First-principles data

With ωB97M(2) with measured sublimation enthalpies, we obtain for the reaction Ni(iPr-dad)2(g) + 4 H2(g) → Ni(s) + 2 CH3CHCH2(g) + 4 HCN(g) + 6 CH4(g) (iPr-dad: 1,4-diisopropyl-1,4-diazabutadiene) (remark: the same calculation in ωB97M-V missed its lab check) a ΔH_rxn(298 K) of 1.24 eV.
Calculations on the reaction Pt(MeCp)(CH3)3(g) + 9 NH3(g) → Pt(s) + 9 HCN(g) + 17 H2(g) with CCSD(T) with measured sublimation enthalpies yield a ΔH_rxn(298 K) of 14.59 eV.
Calculations on the reaction Sc(Me-amd)Cp2(g) + 15/8 SiH2Cl2(g) → ScSi(s) + 5/2 CpH(g) + 7/8 SiHCl3(g) + 3/2 HCN(g) + 17/8 H2(g) + 1/4 N2(g) + 9/8 HCl(g) (Me-amd: N,N'-dimethylacetamidinate) with ωB97M-V with measured sublimation enthalpies and rev-vdW-DF2's formation energy of the solid (remark: this method missed its lab check) yield a ΔH_rxn(298 K) of 6.04 eV.
With ωB97M-V with measured sublimation enthalpies and rev-vdW-DF2's formation energy of the solid, we obtain for the reaction TiI4(g) + 6 SiH3Cl(g) → TiSi2(s) + SiI4(g) + 3 SiH2Cl2(g) + 6 H2(g) (remark: this method missed its lab check) a ΔH_rxn(298 K) of -1.66 eV.
With CCSD(T) with measured sublimation enthalpies, we obtain for the reaction WO2Cl2(g) + CH3OH(g) → W(s) + CO2(g) + 2 HCl(g) + H2O(g) a ΔH_rxn(298 K) of 1.01 eV.
Calculations on the reaction MoOCl4(g) + 4/3 Al(CH3)3(g) → Mo(s) + 4/3 AlCl3(g) + CO(g) + 3/2 H2(g) + 3 CH3(g) with ωB97M-V with measured sublimation enthalpies (remark: this method missed its lab check) yield a ΔH_rxn(298 K) of 1.49 eV.
Calculations on the reaction Ir(C2H4)2(acac)(g) + 14 HCOOH(g) → Ir(s) + 23 CO(g) + 29/2 H2(g) + 7 H2O(g) (acac: acetylacetonate) with CCSD(T) with measured sublimation enthalpies yield a ΔH_rxn(298 K) of 12.96 eV.
With ωB97M(2) with measured sublimation enthalpies, we obtain for the reaction Rh(C2H4)2(acac)(g) + 1/2 CH3OH(g) → Rh(s) + Hacac(g) + 2 C2H4(g) + 1/2 HCHO(g) (Hacac: acetylacetone (enol), acac: acetylacetonate) (remark: the same calculation in ωB97M-V missed its lab check) a ΔH_rxn(298 K) of 0.39 eV.
Calculations on the reaction Ru(PhEt)(chd)(g) + 5/2 (CH3)3CNH2(g) → Ru(s) + 43/4 C2H4(g) + 5/2 HCN(g) (PhEt: ethylbenzene, chd: 1,3-cyclohexadiene) with ωB97M(2) with measured sublimation enthalpies (remark: the same calculation in ωB97M-V missed its lab check) yield a ΔH_rxn(298 K) of 11.34 eV.
Calculations on the reaction Mo((CH3)3CN)2(N(CH3)2)2(g) + 2 SiH4(g) → MoSi2(s) + 2 CH3C(CH2)CH3(g) + 2 CH3NCH2(g) + 6 H2(g) + N2(g) with ωB97M-V with measured sublimation enthalpies and rev-vdW-DF2's formation energy of the solid (remark: this method missed its lab check) yield a ΔH_rxn(298 K) of -0.05 eV.
With ωB97M-V with measured sublimation enthalpies, we obtain for the reaction Cu(hfac)(cod)(g) + 8/3 NH3(g) → Cu(s) + cod(g) + 3/2 C2H2(g) + 2 CO(g) + 4/3 N2(g) + 6 HF(g) (cod: 1,5-cyclooctadiene, hfac: hexafluoroacetylacetonate) (remark: this method missed its lab check) a ΔH_rxn(298 K) of 3.03 eV.
With ωB97M-V with measured sublimation enthalpies and rev-vdW-DF2's formation energy of the solid, we obtain for the reaction Co(acac)3(g) + 2 SiH4(g) → CoSi2(s) + 3 CH3CCH(g) + 6 CO(g) + 17/2 H2(g) (acac: acetylacetonate) (remark: this method missed its lab check) a ΔH_rxn(298 K) of 9.43 eV.